{"compound": "gaseous WHCl2⁻", "system": "quintet, anion of: dichlorohydridotungsten", "method": "B2GP-PLYP-D3(BJ)//ωB97X-D3(BJ)", "remark": "the triplet is spin-contaminated, so the true gap may differ much", "triplet–quintet electronic energy gap, E(triplet) − E(quintet) [eV]": 0.46}
{"compound": "gaseous VBr2⁻", "system": "quintet, anion of: vanadium dibromide", "method": "B2GP-PLYP-D3(BJ)//ωB97X-D3(BJ)", "triplet–quintet electronic energy gap, E(triplet) − E(quintet) [eV]": 0.64}
{"compound": "gaseous NbH2⁺", "system": "quintet, rearranged, cation of: niobium dihydride", "method": "PBE0-D3(BJ)//ωB97X-D3(BJ)", "triplet–quintet electronic energy gap, E(triplet) − E(quintet) [eV]": 0.59}
{"compound": "gaseous RuI3⁻", "system": "quintet, anion of: ruthenium triiodide", "method": "ωB97M-V//ωB97X-D3(BJ)", "triplet–quintet electronic energy gap, E(triplet) − E(quintet) [eV]": 0.48}
{"compound": "gaseous V(OMe)", "system": "name: methoxovanadium", "method": "PBE0-D3(BJ)//ωB97X-D3(BJ)", "remark": "the triplet is spin-contaminated, so the true gap may differ much", "triplet–quintet electronic energy gap, E(triplet) − E(quintet) [eV]": 0.63}
{"compound": "gaseous MoCl(PMe3)2⁺", "system": "quintet, cation of: chlorobis(trimethylphosphine)molybdenum", "method": "r²SCAN-D4//ωB97X-D3(BJ)", "triplet–quintet electronic energy gap, E(triplet) − E(quintet) [eV]": 0.41}
{"compound": "gaseous RuOF⁻", "system": "quintet, anion of: fluorooxoruthenium", "method": "PBE0-D3(BJ)//ωB97X-D3(BJ)", "remark": "a ground state's spin is unsure", "triplet–quintet electronic energy gap, E(triplet) − E(quintet) [eV]": 0.26}
{"compound": "gaseous OsF3⁻", "system": "quintet, anion of: osmium trifluoride", "method": "r²SCAN-D4//ωB97X-D3(BJ)", "triplet–quintet electronic energy gap, E(triplet) − E(quintet) [eV]": 0.28}
{"compound": "gaseous Mo(OH)2", "system": "name: dihydroxomolybdenum", "method": "PBE0-D3(BJ)//ωB97X-D3(BJ)", "triplet–quintet electronic energy gap, E(triplet) − E(quintet) [eV]": 0.68}
{"compound": "gaseous ReO⁻", "system": "quintet, anion of: rhenium monoxide", "method": "ωB97M-V//ωB97X-D3(BJ)", "remark": "the triplet is spin-contaminated, so the true gap may differ much", "triplet–quintet electronic energy gap, E(triplet) − E(quintet) [eV]": 0.54}
{"compound": "gaseous IrO⁺", "system": "quintet, cation of: iridium monoxide", "method": "ωB97M-V//ωB97X-D3(BJ)", "remark": "the triplet is spin-contaminated, so the true gap may differ much", "triplet–quintet electronic energy gap, E(triplet) − E(quintet) [eV]": 0.19}
{"compound": "gaseous Fe(CO)", "system": "name: carbonyliron", "method": "r²SCAN-D4//ωB97X-D3(BJ)", "remark": "the triplet is spin-contaminated, so the true gap may differ much; a ground state's spin is unsure; the neutral has a lower form", "triplet–quintet electronic energy gap, E(triplet) − E(quintet) [eV]": 0.19}
{"compound": "gaseous CoCl2(NCMe)⁺", "system": "quintet, cation of: (acetonitrile)dichlorocobalt", "method": "B2GP-PLYP-D3(BJ)//ωB97X-D3(BJ)", "remark": "the triplet is spin-contaminated, so the true gap may differ much", "triplet–quintet electronic energy gap, E(triplet) − E(quintet) [eV]": 0.48}
{"compound": "gaseous FeO(OH)⁺", "system": "quintet, cation of: hydroxooxoiron", "method": "PBE0-D3(BJ)//ωB97X-D3(BJ)", "remark": "the triplet is spin-contaminated, so the true gap may differ much", "triplet–quintet electronic energy gap, E(triplet) − E(quintet) [eV]": 0.45}
{"compound": "gaseous CrOF⁻", "system": "quintet, anion of: fluorooxochromium", "method": "B2GP-PLYP-D3(BJ)//ωB97X-D3(BJ)", "triplet–quintet electronic energy gap, E(triplet) − E(quintet) [eV]": 0.38}
{"compound": "gaseous CoCl2(PH3)⁺", "system": "quintet, cation of: dichloro(phosphine)cobalt", "method": "B2GP-PLYP-D3(BJ)//ωB97X-D3(BJ)", "remark": "a ground state's spin is unsure", "triplet–quintet electronic energy gap, E(triplet) − E(quintet) [eV]": 0.17}
{"compound": "gaseous MoMe(CO)⁻", "system": "quintet, anion of: carbonyl(methyl)molybdenum", "method": "B2GP-PLYP-D3(BJ)//ωB97X-D3(BJ)", "remark": "a ground state's spin is unsure", "triplet–quintet electronic energy gap, E(triplet) − E(quintet) [eV]": -0.07}
{"compound": "gaseous WCp⁺", "system": "quintet, cation of: (cyclopentadienyl)tungsten", "method": "r²SCAN-D4//ωB97X-D3(BJ)", "remark": "a ground state's spin is unsure; the ion may have a lower form", "triplet–quintet electronic energy gap, E(triplet) − E(quintet) [eV]": 0.17}
{"compound": "gaseous CoBr3", "system": "name: cobalt tribromide", "method": "ωB97M-V//ωB97X-D3(BJ)", "remark": "the triplet is spin-contaminated, so the true gap may differ much", "triplet–quintet electronic energy gap, E(triplet) − E(quintet) [eV]": 0.25}
{"compound": "gaseous RuFCl2⁻", "system": "quintet, anion of: dichlorofluororuthenium", "method": "ωB97M-V//ωB97X-D3(BJ)", "triplet–quintet electronic energy gap, E(triplet) − E(quintet) [eV]": 0.41}
{"compound": "gaseous MoCl2(PMe3)2", "system": "name: dichlorobis(trimethylphosphine)molybdenum", "method": "PBE0-D3(BJ)//ωB97X-D3(BJ)", "remark": "a ground state's spin is unsure", "triplet–quintet electronic energy gap, E(triplet) − E(quintet) [eV]": 0.03}
{"compound": "gaseous MoCl2(OH)⁻", "system": "quintet, anion of: dichloro(hydroxo)molybdenum", "method": "r²SCAN-D4//ωB97X-D3(BJ)", "triplet–quintet electronic energy gap, E(triplet) − E(quintet) [eV]": 0.57}
{"compound": "gaseous FeH2(CO)", "system": "name: carbonyldihydridoiron", "method": "PBE0-D3(BJ)//ωB97X-D3(BJ)", "remark": "a ground state's spin is unsure", "triplet–quintet electronic energy gap, E(triplet) − E(quintet) [eV]": 0.10}
{"compound": "gaseous NbI2⁻", "system": "quintet, anion of: niobium diiodide", "method": "r²SCAN-D4//ωB97X-D3(BJ)", "triplet–quintet electronic energy gap, E(triplet) − E(quintet) [eV]": 0.62}
{"compound": "gaseous Ru(O2CH)⁻", "system": "quintet, anion of: (formato)ruthenium", "method": "ωB97M-V//ωB97X-D3(BJ)", "remark": "the triplet is spin-contaminated, so the true gap may differ much", "triplet–quintet electronic energy gap, E(triplet) − E(quintet) [eV]": 0.20}
{"compound": "gaseous FeOBr2", "system": "name: dibromooxoiron", "method": "r²SCAN-D4//ωB97X-D3(BJ)", "triplet–quintet electronic energy gap, E(triplet) − E(quintet) [eV]": 0.11}
{"compound": "gaseous RuF2Cl⁺", "system": "quintet, cation of: chlorodifluororuthenium", "method": "B2GP-PLYP-D3(BJ)//ωB97X-D3(BJ)", "remark": "a ground state's spin is unsure", "triplet–quintet electronic energy gap, E(triplet) − E(quintet) [eV]": 0.12}
{"compound": "gaseous CoCl2(OH2)⁺", "system": "quintet, cation of: aquadichlorocobalt", "method": "PBE0-D3(BJ)//ωB97X-D3(BJ)", "remark": "the triplet is spin-contaminated, so the true gap may differ much", "triplet–quintet electronic energy gap, E(triplet) − E(quintet) [eV]": 0.57}
{"compound": "gaseous Mo(acac)⁻", "system": "quintet, anion of: (acetylacetonato)molybdenum", "method": "r²SCAN-D4//ωB97X-D3(BJ)", "remark": "the triplet is spin-contaminated, so the true gap may differ much; a ground state's spin is unsure", "triplet–quintet electronic energy gap, E(triplet) − E(quintet) [eV]": 0.19}
{"compound": "gaseous VCl2⁻", "system": "quintet, anion of: vanadium dichloride", "method": "B2GP-PLYP-D3(BJ)//ωB97X-D3(BJ)", "triplet–quintet electronic energy gap, E(triplet) − E(quintet) [eV]": 0.51}
{"compound": "gaseous CoBr2⁺", "system": "quintet, cation of: cobalt dibromide", "method": "PBE0-D3(BJ)//ωB97X-D3(BJ)", "remark": "the triplet is spin-contaminated, so the true gap may differ much; a ground state's spin is unsure", "triplet–quintet electronic energy gap, E(triplet) − E(quintet) [eV]": 0.40}
{"compound": "gaseous MoCp(CO)⁻", "system": "quintet, anion of: carbonyl(cyclopentadienyl)molybdenum", "method": "PBE0-D3(BJ)//ωB97X-D3(BJ)", "remark": "a ground state's spin is unsure", "triplet–quintet electronic energy gap, E(triplet) − E(quintet) [eV]": 0.03}